DFT results

| Formula | Symmetry | System | Method | Result |
|---|---|---|---|---|
| Sr2InSbO6 | P4/mmm | on the lattice of Ba2InSbO6 | MACE-MPA-0+D3(BJ) (machine-learned potential) | K_0 97 GPa |
| Mo3WS8 | Imm2 | - | PBE+D3(BJ) | distance from Mo to its farthest first-shell neighbor 2.406 Å |
| YSc2In2N5 | R3m | +1.5% biaxial strain in the (0001) plane | PBE | strain perpendicular to the (0001) plane -0.778 % |
| BaCaTi2O6 | P4mm | on the lattice of BaSrTi2O6 | r²SCAN+rVV10 | calculated bandgap 2.33 eV |